With DFT (LDA), we obtain for the (100) facet of Ti3Sn2N5 [C2/m] (20.0 Å film) a work function Φ of 4.16 eV.
With DFT (r2SCAN), we obtain for the (11-20) facet of Zr2Ni3CuGa2 [P3m1] (4.1 Å film) an electronic DOS in a window of about ±0.2 eV centered on the Fermi energy of 0.780 states/eV per atom.
With AM05, we obtain for the neutral Vac_K defect in KMg2Cd2As3 [R-3m] (32-atom cell, from the pure elements) (remark: doubtful: it includes the strain energy of another functional's geometry) a defect formation energy of 2.06 eV.
Calculations on the (11-20) facet of ScInSe2 [R-3m] (7.7 Å film) with hybrid DFT (HSE06) yield a calculated band gap of 1.44 eV.
With SevenNet-l3i5 (machine-learned potential), we obtain for the (11-20) surface of BaMgCu2 [R-3m] (6.8 Å film) a surface energy γ of 0.53 J/m^2.
Calculations on the (10-10) facet of CoAuCu4Sn6 [P-3m1] (3.5 Å film) with hybrid DFT (HSE06) (remark: doubtful) yield a largest single-site spin moment (m_max) of 1.964 Bohr magnetons.
Calculations on the Ir_Pt defect in fluorite-type PtSn2 (1 in 8) with DFT (r2SCAN) (remark: doubtful) yield an electronic DOS in a window of about ±0.4 eV centered on the Fermi energy of 0.279 states/eV per atom.
Calculations on the Sb_In defect in Ni3In [Pm-3m] (1 in 8) with optB86b-vdW yield an electronic DOS in a window of about ±0.4 eV centered on the Fermi energy of 1.103 states/eV per atom, a cell spin magnetic moment of 4.23 Bohr magnetons and a largest single-site spin moment (m_max) of 0.202 Bohr magnetons.
With hybrid DFT (HSE06), we obtain for the (001) facet of Ca2CdSb2 [Pnma] (8.7 Å film) an IP of 3.47 eV.
Calculations on Cd substituting for Al (11-fold site) in Ni6ZnAl8 [R-3] (1 in 16) with rMS-RPBEl yield an electronic DOS in a window of about ±0.4 eV centered on the Fermi energy of 0.351 states/eV per atom.
Calculations on a vanadium-for-Bi substitution in Bi2Si3O9 [P63/m] (1 in 4) with DFT (PBEsol) yield a cell spin magnetic moment of 1.999 Bohr magnetons and a largest single-site spin moment (m_max) of 1.810 Bohr magnetons.
In experiments on undoped MgO (rock-salt, Fm-3m), the band gap is 7.8 eV (approximate). Calculations on Co substituting for Mg in MgO [Fm-3m] (1 in 27) with hybrid DFT (HSE06) (remark: doubtful) yield a calculated width of the largest electronic gap close to EF of 3.663 eV.
With hybrid DFT (HSE06), we obtain for the neutral Vac_B defect in AlB3N4 [P-43m] (32-atom cell) a calculated width of the largest electronic gap close to EF of 2.778 eV, a calculated E_LUMO − E_HOMO of 0.829 eV, a cell spin magnetic moment of 3 Bohr magnetons and a largest single-site spin moment (m_max) of 0.463 Bohr magnetons.
With DFT (PBEsol), we obtain for ordered Sc2Si1.5Ge0.5O7 [P1] a volume per atom of 11.6 Å^3/atom.
With DFT (r2SCAN), we obtain for In6Ga6PN9As2 [P3m1] (middle pair) a lattice constant a of 7.062 angstrom, a c lattice constant of 17.67 angstrom and a shortest P–P distance of 5.038 angstrom.
Calculations on Hf2N2Se [P63/mmc] with DFT (r2SCAN) yield a volume per atom of 14.9 Å^3/atom.